{"compound": "Rb₂ScInO₄", "space_group": "#164", "method": "r2SCAN meta-GGA", "magnitude of e²qQ/h at the Sc site [MHz]": 20.3, "position of the highest-frequency peak in the scandium NQR spectrum [MHz]": 4.34, "electric field gradient (EFG) Vzz at indium nuclei [×10²¹ V/m²]": 5.76, "(Vxx − Vyy)/Vzz at the In site": 0.00, "magnitude of e²qQ/h at the In site [MHz]": 107, "position of the highest-frequency peak in the indium NQR spectrum [MHz]": 17.9}
{"compound": "Ba₃LaInO₆", "space_group": "#167", "method": "r2SCAN meta-GGA", "magnitude of e²qQ/h at the La site [MHz]": 158, "position of the highest-frequency peak in the lanthanum NQR spectrum [MHz]": 33.8, "electric field gradient (EFG) Vzz at indium nuclei [×10²¹ V/m²]": -3.04, "(Vxx − Vyy)/Vzz at the In site": 0.00, "magnitude of e²qQ/h at the In site [MHz]": 56.7, "position of the highest-frequency peak in the indium NQR spectrum [MHz]": 9.45}
{"compound": "SrAsP₂", "space_group": "#12", "method": "r2SCAN meta-GGA", "magnitude of e²qQ/h at the As site [MHz]": 133, "position of the highest-frequency peak in the arsenic NQR spectrum [MHz]": 66.8, "electric field gradient (EFG) Vzz at phosphorus nuclei [×10²¹ V/m²]": -11.8, "(Vxx − Vyy)/Vzz at the P site": 0.69}
{"compound": "SrMgPd", "space_group": "#129", "method": "r2SCAN meta-GGA", "magnitude of e²qQ/h at the Mg site [MHz]": 0.953, "position of the highest-frequency peak in the magnesium NQR spectrum [MHz]": 0.286, "electric field gradient (EFG) Vzz at palladium nuclei [×10²¹ V/m²]": -3.37, "(Vxx − Vyy)/Vzz at the Pd site": 0.00, "magnitude of e²qQ/h at the Pd site [MHz]": 53.8, "position of the highest-frequency peak in the palladium NQR spectrum [MHz]": 16.1}
{"compound": "Ca2Ir3InGa4", "space_group": "P-4m2", "method": "r2SCAN meta-GGA", "magnitude of e²qQ/h at the In site [MHz]": 126, "position of the highest-frequency peak in the indium NQR spectrum [MHz]": 21.1}
{"compound": "anti-K2NiF4-type Ca₄Sb₂O", "method": "r²SCAN+rVV10", "magnitude of e²qQ/h at the O site [MHz]": 1.99, "position of the highest-frequency peak in the oxygen NQR spectrum [MHz]": 0.598}
{"compound": "Ti2Co2Ga", "space_group": "Immm", "method": "r2SCAN meta-GGA", "magnitude of e²qQ/h at the Co site [MHz]": 59.7, "position of the highest-frequency peak in the cobalt NQR spectrum [MHz]": 12.8, "electric field gradient (EFG) Vzz at gallium nuclei [×10²¹ V/m²]": 12.4, "(Vxx − Vyy)/Vzz at the Ga site": 0.63, "magnitude of e²qQ/h at the Ga site [MHz]": 51.3, "position of the highest-frequency peak in the gallium NQR spectrum [MHz]": 27.3}
{"compound": "BaPdPtIn5", "space_group": "Imm2", "method": "r2SCAN meta-GGA", "magnitude of e²qQ/h at the Pd site [MHz]": 17.0, "position of the highest-frequency peak in the palladium NQR spectrum [MHz]": 4.96}
{"compound": "Mg₂NiIn₂", "space_group": "#141", "method": "r2SCAN meta-GGA", "magnitude of e²qQ/h at the Ni site [MHz]": 4.66, "position of the highest-frequency peak in the nickel NQR spectrum [MHz]": 2.33, "electric field gradient (EFG) Vzz at indium nuclei [×10²¹ V/m²]": -11.7, "(Vxx − Vyy)/Vzz at the In site": 0.09, "magnitude of e²qQ/h at the In site [MHz]": 218, "position of the highest-frequency peak in the indium NQR spectrum [MHz]": 36.3}
{"compound": "Sc₅GeBi₄", "space_group": "#87", "method": "r²SCAN+rVV10", "magnitude of e²qQ/h at the Bi site [MHz]": 58.0, "position of the highest-frequency peak in the bismuth NQR spectrum [MHz]": 9.66}
{"compound": "CaMn₂ZrO₆", "space_group": "#146", "method": "r²SCAN+U", "magnitude of e²qQ/h at the Zr site [MHz]": 42.4, "position of the highest-frequency peak in the zirconium NQR spectrum [MHz]": 12.7}
{"compound": "Tl3Bi2AsTe6", "space_group": "C2/m", "method": "r²SCAN+rVV10", "magnitude of e²qQ/h at the As site [MHz]": 6.43, "position of the highest-frequency peak in the arsenic NQR spectrum [MHz]": 3.63}